First-principles data

reaction of AlF<sub>3</sub> with Si<sub>2</sub>Cl<sub>6</sub> to form Al(SiCl<sub>3</sub>)F<sub>2</sub> and SiCl<sub>3</sub>F in the gas phase; ωB97X-D3(BJ); Al-F distance (reacting bond in the first reactant): 1.64 Å; Al-F Mayer bond order (reacting bond in the first reactant): 1.15; Hirshfeld charge on the Al in the first reactant: 0.86 e; Si-Si distance (reacting bond in the second reactant): 2.31 Å; Si-Si Mayer bond order (reacting bond in the second reactant): 0.90; Hirshfeld charge on the Si at the reaction site in the second reactant: 0.24 e
product complex for the gas-phase ligand-exchange reaction RuOF<sub>4</sub> + Al(CH<sub>3</sub>)<sub>2</sub>Cl → RuOClF<sub>3</sub> + Al(CH<sub>3</sub>)<sub>2</sub>F, singlet; ωB97X-D3(BJ); Al-F distance (bond that the reaction forms): 1.82 Å; Al-F Mayer bond order (bond that the reaction forms): 0.55